[r2SCAN+rVV10] initially bare Cu(111), after adsorbing 9.1 Br per nm², 0.66 nm² cell (remark: a rebuilt layer, which a real surface needn't reach; from a provisional projection): mean ICOHP of the intact back bonds to Cu before the modification (surface Cu bonded to 1 Br of the added atoms) = -0.85 eV, mean ICOHP of the intact back bonds to Cu after the modification (surface Cu bonded to 1 Br of the added atoms) = -0.82 eV